Task: estimate the TASK result for an arsenic vacancy with N added, close to the interface between Al2O3 and Ga-terminated GaAs(001) (1.7 Å into GaAs from interface 1 (cation-terminated top (001) face of GaAs, in contact with Al2O3)) (remark: one site in one model; the same calculation in HSE06 missed its lab check).
Answer: defect transition level (0/-1) above E_V of GaAs 1.06 eV

Task: estimate the DFT (r2SCAN) result for interstitial H near the HfO2/GaAs(110) interface (1.9 Å into the GaAs from interface 2, the lower (110) face of GaAs against HfO2, bonded to 1 As + 1 Ga at charge +1, bonded to 1 Ga at charge -1) (remark: one site in one model; includes a wider rearrangement of the stack; not converged with the cell's size; its depth differs with its charge; the same calculation in HSE06 missed its lab check).
Answer: defect transition level (+1/-1) above E_V of GaAs 0.25 eV

Task: estimate the HISS result for a vacant As site close to the coherent, pseudomorphic Al0.25Ga0.75As/GaAs(001) interface (Al0.25Ga0.75As side of interface 1, d = 5.0 Å, NN = 1 Al + 3 Ga) (remark: one site in one model; a metastable level in HSE06; includes a wider rearrangement of the stack; not converged with the cell's size; the same calculation in HSE06 missed its lab check).
Answer: defect transition level (-1/-2) above E_V of GaAs 1.40 eV